DFT results

1. LaNi2Sn2 (I4/mmm), r2SCAN structure: r²SCAN+SOC average Fermi velocity 5.25 ×10⁵ m/s
2. Heusler YPd2Sn, r2SCAN structure: LAK (remark: the lattice has imaginary phonons at 295 K in one or more functionals) average Fermi velocity 5.86 ×10⁵ m/s
3. La2Zn17 (R-3m), r2SCAN structure: DFT (r2SCAN) average Fermi velocity 7.28 ×10⁵ m/s
4. Li4RhH5 (I4/mmm), r2SCAN structure: r²SCAN+SOC average Fermi velocity 6.73 ×10⁵ m/s
5. BaRhIn2 (Cmcm), r2SCAN structure, axes a < c < b: r²SCAN+SOC average Fermi velocity 5.93 ×10⁵ m/s
6. LaCoGe3 (I4mm), r2SCAN structure: DFT (PBEsol) average Fermi velocity 4.82 ×10⁵ m/s
7. TiP2 (titanium diphosphide) (Pnma), r2SCAN structure, axes b < a < c: hybrid DFT (HSE06) average Fermi velocity 4.85 ×10⁵ m/s
8. LaRh (Cmcm), r2SCAN structure, axes a < c < b: DFT (r2SCAN) average Fermi velocity 5.44 ×10⁵ m/s
9. CaAgBi (P63/mmc), r2SCAN structure: LAK (remark: without dispersion, so weakly bound layers or chains may lie too far apart; its Fermi surface is small, so slight doping could change this greatly) average Fermi velocity 3.86 ×10⁵ m/s
10. LuAgSn (P-62m), r2SCAN structure: r²SCAN+SOC average Fermi velocity 4.79 ×10⁵ m/s
11. Sc5Pt9Si7 (P-6), r2SCAN structure: hybrid DFT (HSE06) average Fermi velocity 3.35 ×10⁵ m/s
12. CoSn-type NiIn, r2SCAN structure: r²SCAN+SOC average Fermi velocity 7.09 ×10⁵ m/s
13. LiRuIn2 (Fm-3m), r2SCAN structure: r²SCAN+SOC average Fermi velocity 7.35 ×10⁵ m/s
14. Rh2Ga9 (P21/c), r2SCAN structure, axes b < a < c: DFT (r2SCAN) average Fermi velocity 5.98 ×10⁵ m/s
15. Y2CuGe6 (Amm2), r2SCAN structure, axes b < a < c: hybrid DFT (HSE06) average Fermi velocity 8.90 ×10⁵ m/s
16. Pd3Tl2Se2 (R-3m), r2SCAN structure: DFT (r2SCAN) average Fermi velocity 4.21 ×10⁵ m/s
17. PtTe (R-3m), r2SCAN structure: DFT (r2SCAN) (remark: without dispersion, so weakly bound layers or chains may lie too far apart) average Fermi velocity 8.55 ×10⁵ m/s
18. Bi3Se4 (R-3m), r2SCAN structure: DFT (r2SCAN) (remark: without dispersion, so weakly bound layers or chains may lie too far apart) average Fermi velocity 5.76 ×10⁵ m/s
19. Nb3B3C (Cmcm), r2SCAN structure, axes c < a < b: r²SCAN+SOC average Fermi velocity 5.71 ×10⁵ m/s
20. V2Al5Ge5 (Cmcm), r2SCAN structure, axes a < c < b: LAK average Fermi velocity 4.38 ×10⁵ m/s
21. ScRhSi (Pnma), r2SCAN structure, axes b < a < c: DFT (r2SCAN) average Fermi velocity 3.69 ×10⁵ m/s
22. Mg5Hg3 (P63/mcm), r2SCAN structure: DFT (PBEsol) average Fermi velocity 9.40 ×10⁵ m/s
23. La5Ni6In11 (Cmmm), r2SCAN structure, axes c < a < b: LAK average Fermi velocity 3.74 ×10⁵ m/s
24. high-temperature LaIr2Si2, r2SCAN structure: r²SCAN+SOC average Fermi velocity 4.74 ×10⁵ m/s